Compound, Space group, System, Method, Remark, Result
alpha-Al₂O₃, -, vacancy–Ca complex (Va(Al)–Ca(Al)), PBE0, Ca_Al–v_Al can rearrange into a lower defect; v_Al can rearrange into a lower defect, binding energy (positive if they attract) (Ca_Al(-1) + v_Al(-1) → Ca_Al–v_Al(-2)) 0.85 eV; binding energy (positive if they attract) (Ca_Al(-1) + v_Al(-2) → Ca_Al–v_Al(-3)) 0.06 eV
GaN, -, vacancy–Be complex (Va(Ga)–Be(Ga)), HSE06 hybrid DFT, Be_Ga–v_Ga(-4) may not be converged; Be_Ga–v_Ga can rearrange into a lower defect, binding energy (positive if they attract) (Fermi level at the conduction band's bottom) -1.26 eV
CaF2, Fm-3m, Y on Ca's site next to Y on Ca's site, r2SCAN meta-GGA, the host may rearrange around Y_Ca–Y_Ca(-1); the host may rearrange around Y_Ca(-1), binding energy (positive if they attract) (Y_Ca(-1) + Y_Ca(0) → Y_Ca–Y_Ca(-1)) 1.13 eV
Si, -, Ni–Ge complex (Niᵢ–Ge(Si)), HSE06 hybrid DFT, Ge_Si–Ni_i(0) is lower with its parts further apart, binding energy (positive if they attract) (Ge_Si(0) + Ni_i(0) → Ge_Si–Ni_i(0)) -0.10 eV
monoclinic Ga₂O₃, -, S–Mg complex (S(O)–Mg(Ga)), HSE06 hybrid DFT, Mg_Ga–S_O(+5) has rearranged away from the named sites; Mg_Ga–S_O(+5) may not be converged; S_O(+4) may not be converged; the host may rearrange around S_O(+4), binding energy (positive if they attract) (Fermi level at the host's own trapped hole's level) 3.49 eV
monoclinic HfZrO₄, Pc, "W–Si complex (W(Hf)–Si(Hf)), an ordered alloy", HSE06 hybrid DFT, some electrons of Si_Hf–W_Hf(-3) may be the host's own; some electrons of Si_Hf(-2) may be the host's own, binding energy (positive if they attract) (Si_Hf(-2) + W_Hf(-1) → Si_Hf–W_Hf(-3)) 0.20 eV
o-HfO₂, Pca2₁, vacancy–F complex (Va(O)–F(O)), PBE0, -, binding energy (positive if they attract) (F_O(+1) + v_O(+2) → F_O–v_O(+3)) -0.27 eV; binding energy (positive if they attract) (F_O(+1) + v_O(+1) → F_O–v_O(+2)) -0.16 eV; binding energy (positive if they attract) (F_O(+1) + v_O(0) → F_O–v_O(+1)) -0.01 eV; binding energy (positive if they attract) (F_O(+1) + v_O(-1) → F_O–v_O(0)) 0.24 eV; binding energy (positive if they attract) (F_O(+1) + v_O(-2) → F_O–v_O(-1)) 0.47 eV; binding energy (positive if they attract) (F_O(-1) + v_O(-2) → F_O–v_O(-3)) 0.86 eV
bixbyite In₂O₃, -, F–Zn complex (Fᵢ–Zn(In)), HSE06 hybrid DFT, Zn_In–F_i can rearrange into a lower defect; F_i can rearrange into a lower defect, binding energy (positive if they attract) (Fermi level at mid-gap) 0.10 eV; binding energy (positive if they attract) (Fermi level at the conduction band's bottom) -0.29 eV
monoclinic InGaZnO₄, P2/m, "vacancy–Li complex (Va(In)–Li(Zn)), an ordered alloy", HSE06 hybrid DFT, Li_Zn–v_In(-4) may not be converged; Li_Zn–v_In can rearrange into a lower defect, binding energy (positive if they attract) (Li_Zn(-1) + v_In(-3) → Li_Zn–v_In(-4)) -1.05 eV
m-ZrO₂, -, vacancy–Si complex (Va(Zr)–Si(Zr)), HSE06 hybrid DFT, Si_Zr–v_Zr(-4) may not be converged; some electrons of Si_Zr(-2) may be the host's own; v_Zr can rearrange into a lower defect, binding energy (positive if they attract) (Fermi level at the conduction band's bottom) 1.28 eV
3C-SiC, F4̄3m, O–O complex (O(C)–O(C)), HSE06 hybrid DFT, -, binding energy (positive if they attract) (O_C(+2) + O_C(+2) → O_C–O_C(+4)) -1.60 eV; binding energy (positive if they attract) (O_C(+1) + O_C(+1) → O_C–O_C(+2)) 0.75 eV
tetragonal GeO₂, -, H–vacancy complex (Hᵢ–Va(Ge)), r2SCAN meta-GGA, v_Ge–H_i can rearrange into a lower defect; v_Ge(-4) may not be converged; v_Ge can rearrange into a lower defect, binding energy (positive if they attract) (v_Ge(-4) + H_i(+1) → v_Ge–H_i(-3)) 3.47 eV